Simulation summary

| crystal | symmetry | functional | lowest zone-centre optic mode frequency (negative when imaginary) [cm⁻¹] |
|---|---|---|---|
| RuCo | P2/m | MACE-MPA-0 (machine-learned potential) | 104.2 |
| HfWN2 | P-6m2 | DFT-PBEsol | 131.2 |
| Ga2AlAsSb2 | Imm2 | MACE-MPA-0 (machine-learned potential) | 55.15 |
| Cd2AsI | P3m1 | PBE+D3(BJ) | 27.92 |